{"formula": "pristine W(110)", "case": "surface W atom (bonded to 10 W, and to S of the adsorbate; level with the adsorbate-free surface's top heavy atom; one of 4 alike) beside reacted COS (split into CO (on W) and S (on W)), adsorbate coverage of 0.88 per nm²", "xc": "r2SCAN ΔSCF on r2SCAN+rVV10 geometries", "remark": "its lab check passed, but had no case like this; other products may be lower", "W 4f7/2 core-level binding energy relative to E_F (calibrated against one experimental peak) [eV]": 31.29, "ΔE_B(W 4f7/2) relative to the substrate line [eV]": -0.10, "W 4f7/2 XPS shift due to initial-state effects, measured from the substrate's own peak [eV]": 0.03, "final-state contribution to the W 4f7/2 core-level shift relative to the substrate peak [eV]": -0.13}